Computed values

C₁₂H₁₃Cl₃O (space group #4) by r²SCAN+rVV10 → splitting of the top two valence bands 0.00 eV
YFe₂Ga (space group #51) by DFT (r2SCAN) → net magnetization 1.07 μ_B/atom
CaPtAu₃ (space group #63) by DFT (r2SCAN) → Ca 3d PDOS at E_F (states/eV/Ca atom) 0.16, Pt 5d PDOS at E_F (states/eV/Pt atom) 0.44, Au 5d PDOS at E_F (states/eV/Au atom) 0.093
Cs5RbF6 (space group C2/m) by r²SCAN shifted to the HSE06 gap → long-wavelength limit of the optical refractive index n_∞ 1.51, high-frequency dielectric constant ε_∞ 2.28, real refractive index (589 nm) 1.52, double refraction at long wavelengths 0.000, birefringence at 589 nm 0.000, Abbe number V_d 77